DFT results

Crystal  System  Method  Remark  Initial-state oxygen 1s core-electron binding energy minus its mean value in the film without defects [eV]  Initial-state ΔBE(O 1s) vs. the same atom without the defect [eV]
a-InGaZnO4  O atom (bonded to 2 In, 1 Ga and 1 Zn; 3.26 Å from the defect) at an O vacancy (charge 0; the missing O was bonded to 3 In and 1 Ga; nearest metals In at 1.9 Å, In at 2.0 Å, In at 2.5 Å, Ga at 2.5 Å and Ga at 2.9 Å)  DFT-r2SCAN  not checked against measurements; a learned potential made the glass; with the core hole its sign may differ  0.20  -0.03